1. AlIn2N7Sc4 (C2/m), neutral Sc_In, relative to the pure elements, supercell of 42 atoms: r2SCAN+D3(BJ)-ATM formation energy -4.68 eV
2. Br6Hg2KNa (R-3), neutral Vac_Na, relative to the pure elements, supercell of 40 atoms: r²SCAN formation energy 4.63 eV
3. Hf2N5Ti2V (R-3m), neutral Va_V, relative to the pure elements, supercell of 40 atoms: HSE (remark: doubtful: it includes the strain energy of another functional's geometry) formation energy 1.44 eV
4. La2NbO8Ta (C2), neutral Ta_i, relative to the pure elements, supercell of 24 atoms: MACE-MPA-0+D3(BJ) (machine-learned potential) formation energy 4.08 eV
5. In2GaAl3Sb6 (P3m1), neutral In vacancy (site 2 of 2), 36-atom cell, from the pure elements: r²SCAN (remark: doubtful) formation energy 2.42 eV
6. Nb14RhW (Cmmm), neutral Vac_Nb (site 2 of 6), relative to the pure elements, supercell of 32 atoms: BEEF-vdW (remark: doubtful: it includes the strain energy of another functional's geometry) formation energy 2.91 eV
7. Hf4NiSi (P4/mcc), neutral Vac_Hf, relative to the pure elements, supercell of 24 atoms: r²SCAN formation energy 3.39 eV
8. C2O6RbTl (R-3), neutral Tl_i, relative to the pure elements, supercell of 30 atoms: N12 (remark: doubtful: it includes the strain energy of another functional's geometry) formation energy 1.34 eV
9. ClH2La, neutral Vac_Cl in a sheet, relative to the pure elements, supercell of 72 atoms: GGA-PBEsol formation energy 4.16 eV
10. In3Ir2Sc3 (P-62m), neutral Vac_In, relative to the pure elements, supercell of 24 atoms: SevenNet-0 (machine-learned potential) formation energy 1.06 eV
11. VWGeSi3 (Amm2), neutral Ge vacancy, 36-atom cell, from the pure elements: vdW-DF2 (remark: doubtful: it includes the strain energy of another functional's geometry) formation energy 0.34 eV
12. Ag3Se4V (P-43m), neutral Se_Ag, relative to the pure elements, supercell of 32 atoms: HSE (remark: doubtful: it includes the strain energy of another functional's geometry) formation energy 1.75 eV
13. Ge2LaRh (Cmcm), neutral Vac_La, relative to the pure elements, supercell of 32 atoms: r²SCAN formation energy 4.87 eV
14. Ge3Si (R3m), neutral Si-on-Ge antisite (site 3 of 6), 72-atom cell, Ge-rich: r²SCAN formation energy -0.07 eV
15. Co12MoNb2Ta (I4mm), neutral Mo_Nb (site 1 of 2), relative to the pure elements, supercell of 32 atoms: r2SCAN+rVV10 formation energy 0.75 eV
16. B2FeNb2 (P4/mbm), neutral B_i, relative to the pure elements, supercell of 30 atoms: HSE (remark: doubtful: it includes the strain energy of another functional's geometry) formation energy 1.82 eV
17. Al2CoTi2 (I4mm), neutral Ti_Co, relative to the pure elements, supercell of 25 atoms: GGA-PBEsol formation energy 1.81 eV
18. La3O2Sn (I4/mmm), neutral Vac_La (4-fold site), relative to the pure elements, supercell of 30 atoms: r2SCAN+SOC (remark: doubtful: it includes the strain energy of another functional's geometry) formation energy 0.06 eV
19. PbSn2ZnS4 (Cm), neutral S vacancy (site 4 of 4), 32-atom cell, from the pure elements: AM05 (remark: doubtful: it includes the strain energy of another functional's geometry) formation energy 2.11 eV
20. Cd6S5Se (C2), neutral Vac_S (site 2 of 3), relative to the pure elements, supercell of 36 atoms: r²SCAN formation energy 3.01 eV
21. B2CLa (R-3m), neutral C_B, relative to the pure elements, supercell of 48 atoms: GGA-PBEsol formation energy 0.61 eV
22. GeInN2Zr4 (P-6m2), neutral N_i, relative to the pure elements, supercell of 32 atoms: HSE (remark: doubtful: it includes the strain energy of another functional's geometry) formation energy 0.51 eV
23. Cu3Pd7 (C2/m), neutral O_i, in the palladium-rich limit, using a cell of 30 atoms: SOGGA (remark: doubtful: it includes the strain energy of another functional's geometry) formation energy 0.63 eV
24. Cs2AuSb (Cmcm), neutral Sb-on-Au antisite, 32-atom cell, from the pure elements: MS-PBEl (remark: doubtful: it includes the strain energy of another functional's geometry) formation energy 0.90 eV
25. As2SSe2 (P-1), neutral S_As (next to 3 Se), relative to the pure elements, supercell of 50 atoms: BEEF-vdW (remark: doubtful: it includes the strain energy of another functional's geometry) formation energy 0.91 eV
26. Cd2Zn3S2Se3 (Imm2), neutral Zn interstitial, 30-atom cell, from the pure elements: r²SCAN formation energy 2.59 eV
27. Cd3Hg3S4Te2 (P3m1), neutral S vacancy (site 1 of 4), 48-atom cell, from the pure elements: MACE-MPA-0 (machine-learned potential) formation energy 2.71 eV
28. Pb7S3Se4 (Cm), neutral Se_S (site 2 of 3), relative to the pure elements, supercell of 42 atoms: HSE (remark: doubtful: it includes the strain energy of another functional's geometry) formation energy -0.07 eV
29. Al2AsIn2Sb3 (Cm), neutral As_In (site 1 of 4), relative to the pure elements, supercell of 48 atoms: HSE (remark: doubtful: it includes the strain energy of another functional's geometry) formation energy 1.47 eV
30. Ge5Si11 (Cm), neutral Ge vacancy (site 4 of 5), 32-atom cell, Ge-rich: AM05 (remark: doubtful: it includes the strain energy of another functional's geometry) formation energy 2.72 eV
31. AlN6Sc5 (Pmmm), neutral Vac_Al, relative to the pure elements, supercell of 48 atoms: r²SCAN formation energy 7.70 eV
32. BaFeO6I (P312), neutral I interstitial, 27-atom cell, from the pure elements: HSE (remark: not the ground state; doubtful: it includes the strain energy of another functional's geometry) formation energy 3.80 eV